Computed values

[r2SCAN meta-GGA] beta-silicon nitride, vacancy–carbon complex (Va_{N}–C_{N}), charge +2, C1 but nearly Cs symmetry, atom: the defect's C, with 3 Si as neighbours (remark: the structure may be metastable in r2SCAN): highest local vibrational mode (LVM) frequency with only this atom allowed to move = 1080 cm^-1, ν̃_E (intermediate-stiffness axis, all other atoms fixed) = 926 cm^-1, ν̃_E (softest axis, all other atoms fixed) = 423 cm^-1
[r2SCAN+rVV10] supported Ta_3 cluster on a single layer of MoS2, most stable cluster geometry obtained, surface reaction not included (remark: this method missed its lab check; rests on an intact structure that is metastable against reacting with the surface): per-atom dissociation energy of the supported cluster into isolated adatoms = 2.04 eV, formation energy per atom relative to the bulk metal = 3.19 eV, mean adsorption energy per atom relative to free atoms (positive = exothermic) = 5.12 eV
[HSE06 ΔSCF on r2SCAN geometries] melt-quenched amorphous InGaZnO4 (quench rate 270 K/ps), O atom (of a hydroxyl; neighbours Ga at 1.90 Å (which has 4 O), In at 2.30 Å (6 O); H at 0.971 Å; 0.97 Å from the defect) at interstitial H (charge -1; as a hydroxyl; nearest metals Ga at 2.4 Å, In at 2.6 Å, In at 2.6 Å, Zn at 3.0 Å and Ga at 3.2 Å) (remark: a learned potential made the glass; it may ionize in a larger cell; metals trap two of the electrons, and in HSE06 such forms are almost never as stable as charge +1; includes a lasting rearrangement of the glass; without the cell's charged background, about 0.2 eV higher per unit of positive charge): oxygen 1s core-level binding energy minus its mean value in the film without defects = 1.50 eV
[r2SCAN+rVV10] wurtzite GaN with B on 25% of the cation sites, stress-free, one quasi-random Ga36B12N48 cell: effective coordination number of gallium = 4.0, average bond distance of Ga to its bonded neighbors = 1.927 angstrom, effective coordination number of boron = 3.8, average bond distance of B to its bonded neighbors = 1.625 angstrom, effective coordination number of nitrogen = 3.2, average bond distance of N to its bonded neighbors = 1.783 angstrom